First-principles data

PbCl<sub>2</sub>(001) [Pnma] on a GeSe(100) [Pnma] substrate by r²SCAN+rVV10 => work of separation 0.30 J/m², shortest distance across 3.31 Å, interface dipole 0.01 eV
Au(111) coating on MgCO<sub>3</sub>(10−14) by r²SCAN+rVV10 (remark: this method failed a lab check: a work of adhesion's change between two substrates) => work of separation 0.45 J/m², work of adhesion (at most twice the metal's surface energy) 0.45 J/m², contact angle 129 degrees
Cu<sub>3</sub>Al(001) [Pmmn] on a Cu<sub>2</sub>HgGeS<sub>4</sub>(110) [I-42m] substrate by r²SCAN+rVV10 (remark: this method failed a lab check: work of separation) => work of separation 1.42 J/m²
Mn<sub>2</sub>Au(103) [I4/mmm] on an YSi<sub>2</sub>(101) [I4<sub>1</sub>/amd] substrate by r²SCAN+rVV10 => work of separation 2.44 J/m², shortest distance across 2.40 Å, contact potential 1.07 eV
P6/mmm TiB2(10-11) on Pnma Sb2Se3(100) by r²SCAN+rVV10 (remark: this method failed a lab check: work of separation) => work of separation 1.64 J/m²
double-layer NiC<sub>2</sub>N<sub>2</sub>S<sub>2</sub> by r²SCAN+rVV10 => work of separation 0.228 J/m², shear stiffness 12.9 GPa/nm, gap between the layers' outermost nuclei 2.766 Å
Ru<sub>2</sub>B<sub>3</sub>(10-12) [P6<sub>3</sub>/mmc] on an Ag<sub>3</sub>Sn(001) [Pmmn] substrate by r²SCAN+rVV10 => work of separation 2.48 J/m², shortest distance across 2.37 Å, contact potential 0.39 eV
CuAlSe<sub>2</sub>(101) [I-42d] on a CuInS<sub>2</sub>(101) [I-42d] substrate by r²SCAN+rVV10 => work of separation 1.38 J/m², shortest distance across 2.25 Å, interface dipole -0.19 eV
TiN(001) coating on Sr-terminated SrVO<sub>3</sub>(001) by r²SCAN+rVV10 (remark: the interface didn't stay intact; this method failed its lab check) => work of separation 0.81 J/m², work of adhesion (at most twice the metal's surface energy) 0.81 J/m², contact angle 123 degrees
SrCl<sub>2</sub>(110) [Fm-3m] on a Ba<sub>3</sub>As<sub>14</sub>(010) [P2<sub>1</sub>/c] substrate by r²SCAN+rVV10 => work of separation 0.38 J/m², shortest distance across 3.03 Å, interface dipole -1.22 eV
Dy(0001) [P6<sub>3</sub>/mmc] on an In<sub>4</sub>Sn<sub>3</sub>O<sub>12</sub>(01-1) [P-1] substrate by r²SCAN+rVV10 (remark: this method failed a lab check: work of separation) => work of separation 3.94 J/m²
SiGe(110) [F-43m] on an AlAs(110) [F-43m] substrate by r²SCAN+rVV10 => work of separation 2.30 J/m², shortest distance across 2.40 Å, interface dipole 0.42 eV
Pb(111) coating on OsB<sub>2</sub>(110) by r²SCAN+rVV10 => work of separation 1.48 J/m², work of adhesion (at most twice the metal's surface energy) 0.93 J/m², contact angle 0 degrees, spacing 2.42 Å
AuSn<sub>4</sub>(010) [Ccce] on a NdCd(111) [Pm-3m] substrate by r²SCAN+rVV10 => work of separation 2.12 J/m², shortest distance across 2.82 Å, contact potential 1.73 eV
Rh(111) coating on ε-TaN-structured TaN(10−11) by r²SCAN+rVV10 (remark: this method failed its lab check) => work of separation 4.03 J/m², work of adhesion (at most twice the metal's surface energy) 4.03 J/m², contact angle 59 degrees
Tl(0001) coating on Pt<sub>2</sub>Si(101) by r²SCAN+rVV10 => work of separation 1.71 J/m², work of adhesion (at most twice the metal's surface energy) 0.94 J/m², contact angle 0 degrees, spacing 2.26 Å